Calculated properties

compound	system	theory	remark	⟨d$_{bond}$⟩ in cation layer 7 from the P+ face [Å]	⟨d$_{bond}$⟩ in cation layer 8 from the P+ face [Å]
freestanding (101)-oriented Hf$_{0.5}$Zr$_{0.5}$O$_2$ thin film 8 cation layers thick, cut from the ferroelectric orthorhombic Pca2_1 phase	polar axis along c, alternating Hf and Zr planes, 3 H$_2$O adsorbed on each surface and 1 H⁺ transferred from the positive to the negative surface per 37 Å² cell	r2SCAN+rVV10	not checked against measurements	2.143	2.122
freestanding (011)-oriented HfO$_2$ thin film 8 cation layers thick, cut from the ferroelectric orthorhombic Pca2_1 phase	polar axis along c, 3 O replaced by NH on each surface per 37 Å² cell	r2SCAN+rVV10	not checked against measurements	2.157	2.135